DFT results

Formula & Space group & Method & Result \\
\hline
La4SnBi2Se & P2/m & r²SCAN+rVV10 & interband contribution to ε_2 at 0.5 eV 24; interband contribution to ε_2 at 0.75 eV 17; interband contribution to ε_2 at 1 eV 13; interband contribution to ε_2 at 1.25 eV 12; interband contribution to ε_2 at 1.5 eV 11; interband contribution to ε_2 at 2 eV 8.7 \\
Zr5Ge4 & P63/mcm & r2SCAN meta-GGA & interband contribution to ε_2 at 3 eV 15; interband contribution to ε_2 at 5 eV 13 \\
La2Pd2SbP & P-6m2 & r2SCAN meta-GGA & interband contribution to ε_2 at 0.5 eV 1.3; interband contribution to ε_2 at 0.75 eV 2.2; interband contribution to ε_2 at 1 eV 3.0; interband contribution to ε_2 at 1.25 eV 12; interband contribution to ε_2 at 1.5 eV 23; interband contribution to ε_2 at 2 eV 17 \\
La4RhZn & F-43m & r2SCAN meta-GGA & interband contribution to ε_2 at 3 eV 10; interband contribution to ε_2 at 5 eV 5.6 \\
Zr4InC2 & R-3m & r2SCAN meta-GGA & interband contribution to ε_2 at 0.5 eV 39; interband contribution to ε_2 at 0.75 eV 36; interband contribution to ε_2 at 1 eV 22; interband contribution to ε_2 at 1.25 eV 18; interband contribution to ε_2 at 1.5 eV 18; interband contribution to ε_2 at 2 eV 18 \\
Cs3AgPo & P63/m & r²SCAN+rVV10 & interband contribution to ε_2 at 0.5 eV 1.4; interband contribution to ε_2 at 0.75 eV 0.22; interband contribution to ε_2 at 1 eV 0.32; interband contribution to ε_2 at 1.25 eV 1.4; interband contribution to ε_2 at 1.5 eV 1.7; interband contribution to ε_2 at 2 eV 1.2 \\
Zr4Pd7Ga6 & Im-3m & r2SCAN meta-GGA & interband contribution to ε_2 at 0.5 eV 63; interband contribution to ε_2 at 0.75 eV 66; interband contribution to ε_2 at 1 eV 54; interband contribution to ε_2 at 1.25 eV 30; interband contribution to ε_2 at 1.5 eV 18; interband contribution to ε_2 at 2 eV 16 \\
PtInSb & F-43m & r2SCAN meta-GGA & interband contribution to ε_2 at 0.5 eV 33; interband contribution to ε_2 at 0.75 eV 39; interband contribution to ε_2 at 1 eV 25; interband contribution to ε_2 at 1.25 eV 19; interband contribution to ε_2 at 1.5 eV 16; interband contribution to ε_2 at 2 eV 15 \\
Ba2Pd6SnB & R-3m & r2SCAN meta-GGA & interband contribution to ε_2 at 0.5 eV 75; interband contribution to ε_2 at 0.75 eV 45; interband contribution to ε_2 at 1 eV 21; interband contribution to ε_2 at 1.25 eV 13; interband contribution to ε_2 at 1.5 eV 12; interband contribution to ε_2 at 2 eV 19 \\
RhCuAg & P4/nmm & r2SCAN meta-GGA & interband contribution to ε_2 at 3 eV 10; interband contribution to ε_2 at 5 eV 4.0 \\
Sr2Pd3Sb2 & C2/m & r2SCAN meta-GGA & interband contribution to ε_2 at 0.5 eV 19; interband contribution to ε_2 at 0.75 eV 18; interband contribution to ε_2 at 1 eV 18; interband contribution to ε_2 at 1.25 eV 15; interband contribution to ε_2 at 1.5 eV 16; interband contribution to ε_2 at 2 eV 12 \\
Sc2RuIn & P4/mmm & r2SCAN meta-GGA & interband contribution to ε_2 at 0.5 eV 22; interband contribution to ε_2 at 0.75 eV 24; interband contribution to ε_2 at 1 eV 20; interband contribution to ε_2 at 1.25 eV 21; interband contribution to ε_2 at 1.5 eV 24; interband contribution to ε_2 at 2 eV 21 \\
Pd4AuTe & Cmmm & r2SCAN meta-GGA & interband contribution to ε_2 at 0.5 eV 46; interband contribution to ε_2 at 0.75 eV 45; interband contribution to ε_2 at 1 eV 43; interband contribution to ε_2 at 1.25 eV 35; interband contribution to ε_2 at 1.5 eV 30; interband contribution to ε_2 at 2 eV 20 \\
TiBi & P63/mmc & r2SCAN meta-GGA & interband contribution to ε_2 at 3 eV 16; interband contribution to ε_2 at 5 eV 11 \\
Ba2Bi3Sb2 & C2/m & r²SCAN+rVV10 & interband contribution to ε_2 at 0.5 eV 31; interband contribution to ε_2 at 0.75 eV 36; interband contribution to ε_2 at 1 eV 24; interband contribution to ε_2 at 1.25 eV 21; interband contribution to ε_2 at 1.5 eV 24; interband contribution to ε_2 at 2 eV 19 \\
BaCuZn2 & R-3m & r2SCAN meta-GGA & interband contribution to ε_2 at 0.5 eV 41; interband contribution to ε_2 at 0.75 eV 36; interband contribution to ε_2 at 1 eV 20; interband contribution to ε_2 at 1.25 eV 16; interband contribution to ε_2 at 1.5 eV 20; interband contribution to ε_2 at 2 eV 8.0 \\